r2SCAN on r2SCAN+rVV10 geometries gives a surface Al atom (bonded to 5 O; 1.4 Å below the surface's top heavy atom) of a-Al2O3 with OH coverage of 7.2 nm⁻² (remark: one small patch, and a learned potential made the glass; the surface is metastable, as it has a lower form) a Q_Bader of Al (ground state) of 2.50 e and a Bader charge on Al in the core-hole state, including the charge of the hole of 2.95 e.

a collision-limit estimate on ωB97M(2)//PBE0-D3(BJ) predicts that the gas-phase reaction Ir(CO)3(NO) → Ir(CO)3 + NO (remark: not checked against measurements) has a log10 k∞ (s⁻¹), upper bound, 200 °C of -3.2, a log10 k∞ (s⁻¹), upper bound, 300 °C of 0.7 and a log10 k∞ (s⁻¹), upper bound, 400 °C of 3.5.

RPBE//rev-vdW-DF2 predicts that the reaction CH3C(O)CC(CH2)O* + O* → CH3C(O)CC(CH)O* + OH* on the Ir(211) surface (remark: not checked against measurements) has a ΔEr (each adsorbed species calculated separately) of 0.15 eV.

r2SCAN-D4//ωB97X-D3(BJ) predicts that the gas-phase dissociative electron attachment e⁻ + SiHFBrI → SiHBrI + F⁻ (remark: not checked against measurements) has a thermochemical threshold at 0 K of 2.95 eV.